Compound & Space group & Case & Method & Result \\
\hline
Ti3MoNi2 & P4/mmm & - & DFT (r2SCAN) & DOS near E_F (about ±0.2 eV) 1.074 states/eV per atom; orientationally averaged unscreened plasma frequency 4.394 eV; intraband plasma frequency ω_p (E ∥ ab) 4.653 eV; intraband plasma frequency ω_p (E ∥ c) 3.825 eV; (ρλ)_avg over directions 8.648 10⁻¹⁶ Ω m²; resistivity–mean free path product in the basal plane 7.347 10⁻¹⁶ Ω m² \\
CrB-type ZrSi & - & under biaxial strain of +3% in the (010) plane, other dimensions fixed & DFT (PBEsol) & DOS near E_F (about ±0.2 eV) 0.320 states/eV per atom; ΔE vs. the undeformed cell 33.37 meV atom⁻¹; ⟨σ_∥⟩ (tension positive) 9.569 GPa \\